Calculated properties

[r2SCAN] amorphous Ge37Te63 (remark: a learned potential made the glass): ε(0) = 25.933
[r2SCAN] melt-quenched amorphous (Al2O3)0.61(Y2O3)0.39 (remark: a learned potential made the glass): ε(0) = 13.292
[r2SCAN] amorphous Al58Si30Ba6Y6 oxide (remark: a learned potential made the glass): ε(0) = 7.753
[r2SCAN] amorphous Si67Ge26Al7 oxide (remark: a learned potential made the glass): ε(0) = 4.348
[r²SCAN+rVV10] melt-quenched amorphous Si20Te27S53 (remark: a learned potential made the glass): static permittivity ε_s = 9.43
[r2SCAN] melt-quenched amorphous (TiO2)0.754(Nb2O5)0.093(GeO2)0.153 (remark: a learned potential made the glass): ε(0) = 23.830
[r2SCAN] melt-quenched amorphous Ge47Sb9Te15Se29 (remark: a learned potential made the glass): ε(0) = 25.427
[r2SCAN] melt-quenched amorphous (HfO2)0.696(Al2O3)0.105(ZrO2)0.199 (remark: a learned potential made the glass): ε(0) = 20.108
[r2SCAN] melt-quenched amorphous (Al2O3)0.355(SiO2)0.551(B2O3)0.094 (remark: a learned potential made the glass): ε(0) = 5.701
[r2SCAN] amorphous Hf57Ta22Nb13Al8 oxide (remark: a learned potential made the glass): ε(0) = 20.943
[r2SCAN] melt-quenched amorphous (In2O3)0.695(SnO2)0.305 (remark: a learned potential made the glass): ε(0) = 15.494
[r2SCAN] melt-quenched amorphous (ZrO2)0.87(Nb2O5)0.13 (remark: a learned potential made the glass): ε(0) = 22.823
[r2SCAN] melt-quenched amorphous (In2O3)0.212(SnO2)0.4(ZnO)0.388 (remark: a learned potential made the glass): ε(0) = 14.941
[r2SCAN] melt-quenched amorphous (HfO2)0.93(Al2O3)0.07 (remark: a learned potential made the glass): ε(0) = 17.045
[r2SCAN] melt-quenched amorphous Si0.79Mg0.21O0.768N0.681 (remark: a learned potential made the glass): ε(0) = 7.379
[r2SCAN] melt-quenched amorphous Si0.73Mg0.27O1.195N0.357 (remark: a learned potential made the glass): ε(0) = 6.454
[r2SCAN] melt-quenched amorphous (HfO2)0.46(TiO2)0.37(ZrO2)0.17 (remark: a learned potential made the glass): ε(0) = 23.508
[r2SCAN] melt-quenched amorphous Al0.52B0.48O0.614N0.59 (remark: a learned potential made the glass): ε(0) = 7.571
[r2SCAN] melt-quenched amorphous (In2O3)0.342(ZnO)0.658 (remark: a learned potential made the glass): ε(0) = 14.228
[r2SCAN] melt-quenched amorphous Ge28Se20S52 (remark: a learned potential made the glass): ε(0) = 6.327
[r2SCAN] melt-quenched amorphous Al0.64La0.29Si0.07O1.155N0.253 (remark: a learned potential made the glass): ε(0) = 14.129
[r2SCAN] amorphous Ta40Si39Hf21 oxide (remark: a learned potential made the glass): ε(0) = 9.810
[r2SCAN] amorphous 46.5In2O3·42.5SiO2·11Ga2O3 (remark: a learned potential made the glass): ε(0) = 13.026
[r2SCAN] melt-quenched amorphous Si0.77Ca0.23O0.294N0.984 (remark: a learned potential made the glass): ε(0) = 10.497